Within BEEF-vdW on rev-vdW-DF2 geometries, an ordered monolayer of the thiol C4H10S (R-SH → RS* + ½ H2, R = butyl) on (110) face of bare niobium (remark: not checked against measurements; a small difference, which magnifies errors) is found to have an incremental reaction energy per added molecule (3.72 → 4.34 nm⁻², negative if exothermic) of -2.6 eV and an incremental reaction energy per added molecule (4.34 → 5.21 nm⁻², negative if exothermic) of -1.0 eV.
Within HSE06 ΔSCF on r2SCAN+rVV10 geometries, a Ti atom (bonded to 4 O, and to 2 O of the surface) of intact adsorbed Ti(OiPr)4 on hydroxylated (-111) surface of monoclinic HfO₂ with 2.3 terminal and 2.3 bridging OH groups per nm² (surface coverage 0.57 nm⁻²) (remark: its lab check passed, but had no case like this; its calibration, in a metal, may not carry over; less sure for a transition metal in a compound) is found to have a binding energy E_b of the titanium 2p3/2 level with respect to the vacuum level of the surface without adsorbates (calibrated to one measured line) of 462.80 eV.
InAs (No. 216) ([100] tensile test at a constant confining pressure of 8 GPa, other stresses relaxed, stress and strain measured from the hydrostatically compressed state) was studied in r²SCAN, where its lowest vibrational frequency of a small supercell strained 17.5% in tension (rigid translations removed, imaginary shown as negative) equals 0.94 THz.
the surface reaction SiCl₃F_ads → SiCl₂F_ads + Cl_ads on NiSi(010) terminated by both Ni and Si atoms (axis convention b < a < c) was studied in harmonic transition-state theory on r2SCAN+rVV10//rev-vdW-DF2 (remark: the same calculation in rev-vdW-DF2 missed its lab check on barriers), where its log10 k_fwd (s⁻¹) at 200 °C equals 5.6, its log10 k_fwd (s⁻¹) at 300 °C equals 6.8, its log10 k_fwd (s⁻¹) at 400 °C equals 7.5, its log10(k_rev/s⁻¹) at 300 °C, per site at unit coverages equals -4.9 and its log10 of the reaction probability per incident gas molecule at 300 °C equals -5.9.